DFT results

| Formula | Space group | Theory | Remark | Highest zone-center phonon [cm-1] |
|---|---|---|---|---|
| scheelite-type AgTcO4 | I41/a | r2SCAN | without LO-TO splitting | 896 |
| pyrochlore Nd₂Tc₂O₇ | - | r2SCAN | without LO-TO splitting | 706 |
| monoclinic BaMoO₃(SeO₃) | P2₁/c | r2SCAN | without LO-TO splitting | 914 |
| BiF3 | Pnma | r2SCAN | without LO-TO splitting | 461 |
| tetragonal Ta₂NiRuSn₂ intermetallic | I4̄2d | r2SCAN | without LO-TO splitting | 256 |
| CuPt-ordered Ga2AsP | R3m | r2SCAN | without LO-TO splitting | 356 |
| orthorhombic Bi₃GeS₆ | Cmc2₁ | r²SCAN+rVV10 | has imaginary modes; without LO-TO splitting | 365 |
| tetragonal Sr₂Ag₂SeSF₂ | P4mm | r2SCAN | without LO-TO splitting | 306 |
| monoclinic C₄H₅LiO₆ | P2₁ | r²SCAN+rVV10 | without LO-TO splitting | 3454 |
| rhombohedral chromium aluminum carbide (Cr₂AlC) | R3m | r2SCAN | without LO-TO splitting | 664 |
| Cs5Nb2S4Br9 | Immm | r²SCAN+rVV10 | without LO-TO splitting | 589 |
| Zr6N | P-31m | r2SCAN | without LO-TO splitting | 484 |
| CsP4N7 | Pnma | r2SCAN | without LO-TO splitting | 1356 |
| Al(IO3)3 | P63 | r2SCAN | without LO-TO splitting | 841 |
| orthorhombic CdSbS₂Cl | Pnma | r2SCAN | without LO-TO splitting | 334 |
| cubic calcium ruthenium oxide (Ca₆RuO₈) | Fm3̄m | r2SCAN | without LO-TO splitting | 567 |